With PBEsol ΔSCF on r2SCAN+rVV10 geometries, we obtain for a Mo atom (in ClMoO; bonded to O and Cl, and to 3 Mo of the surface) of reacted MoOCl4 (split into ClMoO (on Mo) and 3 × Cl (on Mo)) on bare Mo(110) (coverage 0.89 per nm²) (remark: its lab check passed, but had no case like this; other products may be lower; less sure for a transition metal in a compound) a Mo 3d5/2 binding energy (referenced to the Fermi level, calibrated to one measured line) of 227.51 eV and an E_B(Mo 3d5/2) − E_B(substrate Mo 3d5/2) of -0.39 eV.